When CoRh2SeS3 (R-3m) is calculated with HSE06 hybrid DFT (remark: doubtful: it includes the strain energy of another functional's geometry), the ΔH_mix relative to CoRh2S4 (Fd-3m) and CoRh2Se4 (Fd-3m) is 4.282 meV/atom.